{"compound": "B2NP", "space_group": "P-4m2, No. 115", "method": "BEEF-vdW", "formation energy [eV per atom]": -0.34}
{"compound": "BaVRuO6", "space_group": "P312", "method": "HSE06 hybrid DFT", "remark": "not the ground state; doubtful", "average electron effective mass [mₑ]": 1.34}
{"compound": "Y6CSe5", "space_group": "C2/m", "system": "(010) surface, 17.8 Å film", "method": "HSE06 hybrid DFT", "electron work function [eV]": 2.70}
{"compound": "AlB2-type NbB2", "space_group": "P6/mmm, No. 191", "system": "substitutional As on the Nb site, on 1 of 8 sublattice sites", "method": "DFT (PBEsol)", "unit cell dimension a [Å]": 3.095, "c-axis length [Å]": 3.347, "mean dopant-site bond length (CN = 12) [Å]": 2.492, "change in average atomic volume [%]": 1.702}
{"compound": "Mn6Co5Ni", "space_group": "Immm", "method": "DFT (PBEsol)", "lowest zone-center optical phonon frequency (negative if imaginary) [cm^-1]": 145.8}
{"compound": "Nb2TiVS2O6", "space_group": "Amm2, No. 38", "method": "HSE06 hybrid DFT", "remark": "doubtful: it includes the strain energy of another functional's geometry", "energy relative to the composition-weighted average of Nb2TiVO8 and Nb2TiVS8 in their Cmmm forms [meV per atom]": 97.92}
{"compound": "Heusler Co2MnGa", "space_group": "Fm-3m", "system": "Zn substituting for Mn, 1 in 8", "method": "r2SCAN meta-GGA", "substitution energy E_sub [eV]": 0.73}
{"compound": "CdZn3S3Se", "space_group": "P3m1, No. 156", "system": "neutral Zn vacancy (site 5 of 6), 48-site supercell", "method": "HSE06 hybrid DFT", "remark": "doubtful: the moment doesn't fit the electron count, so bands are partly filled on this k-mesh", "calculated widest band gap in the vicinity of the Fermi level [eV]": 1.832, "calculated electronic gap between occupied and empty levels [eV]": 0.000, "net spin magnetic moment per cell [μ_B]": 1, "largest single-site spin moment (m_max) [μ_B]": 0.450}